The In_{Y} defect in YAG (yttrium aluminium garnet) was studied in r²SCAN, where its net atomic charge of In from Bader analysis, defect charge state 0 equals 2.00 e.
Within r²SCAN+rVV10, the reaction Hf* + 4 F* + 3 H(Me2amd)(g) → Hf vacancy + HfF(Me2amd)3(g) + 3 HF(g) (Me2amd = N,N'-dimethylacetamidinate) at a top Hf atom (originally bonded to 5 F and 1 O) on amorphous HfO2 surface with an F coverage of 6.7 nm⁻² (1.19 nm² cell) (remark: this method missed its lab check on which materials etch; one patch of a glass that a learned potential made; the surface is metastable, as it has a lower form) is found to have an energy change of the overall reaction per etched atom of 5.56 eV.
The reaction O-H* + HfCl4 → O-HfCl3* + HCl at a full inhibitor layer of 1,3-diisopropylimidazol-2-ylidene (bound by IiPr + H* → C9H17N2*; 0.7 per nm²) on non-crystalline SiO2 with 4.1 surface OH groups per square nanometer (1.45 nm² cell, gas at 10 Pa) was studied in transition-state theory on optB88-vdW//r²SCAN+rVV10 (remark: not checked against measurements; one patch of a glass that a learned potential made; the slab has a lower form; with estimated vibrations), where its log10 of the net rate per site in s⁻¹ at 150 °C, ignoring competing reactions equals 0.3, its log10 of the net rate per site in s⁻¹ at 250 °C, ignoring competing reactions equals 2.7 and its log10 of the net rate per site in s⁻¹ at 350 °C, ignoring competing reactions equals 3.9.
Within PBEsol + defect scattering theory, Ni vacancy in Ni5Al3 in Cmmm (the 4e Ni site, with the a axis shorter than b) (remark: not checked against measurements) is found to have an average residual resistivity per at.% over crystal directions, dilute limit of 13.9 μΩ cm per at.%.